Simulation summary

formula & space group & system & theory & remark & result \\
\hline
Ti2ZnAl3 & P6_3/mmc & - & WC & - & calculated band gap 0.0 eV \\
ScWV4 & F-43m & - & HSE06 & - & energy of formation 0.2 eV per atom \\
Mg4SSe3 & Cm & - & revM11 & - & calculated band gap 8.5 eV \\
SrAuAs & P-6m2 & - & SevenNet-l3i5 (machine-learned potential) & without LO-TO splitting & top optical phonon 151 cm⁻¹ \\
TiMo3 & Immm & - & HSE06 & - & lowest optical phonon at the zone centre (negative if imaginary) 186.4 cm⁻¹ \\
In2Ga6Se7S & P3m1 & biaxially strained by +0.5% in the (0001) plane & HSE06+D3(BJ) & - & lowest optical phonon at the zone centre (negative if imaginary) 14.06 cm⁻¹ \\
full-Heusler TaFe2Al & Fm-3m & at a pressure of 8 GPa & PBEsol & without LO-TO splitting & top optical phonon 364 cm⁻¹ \\
In2Ga4AlP7 & Imm2 & ε_[100] = -2%, uniaxial & PBEsol & - & lowest optical phonon at the zone centre (negative if imaginary) 49.51 cm⁻¹ \\
Cd4SSe2Te & P-4m2 & - & PET-MAD-S 1.6 (machine-learned potential) & - & shear modulus (Hill average) 16.19 GPa; Young's modulus (Hill average) 43.59 GPa; elastic constant C11 74.48 GPa; elastic constant C12 27.83 GPa; elastic constant C13 41.01 GPa; elastic constant C33 57.41 GPa \\
Pb2SSe & I4_1/amd & - & AM05 & - & lowest optical phonon at the zone centre (negative if imaginary) 24.78 cm⁻¹ \\
Ca2ZnTe3 & P-3m1 & - & PBEsol & - & lowest optical phonon at the zone centre (negative if imaginary) 49.59 cm⁻¹; mean electronic relative permittivity 9.239; long-wavelength refractive index (mean over directions) 3.040 \\
MoNb2CN2 & I4/mmm & - & HISS & - & volume 10 Å³ per atom \\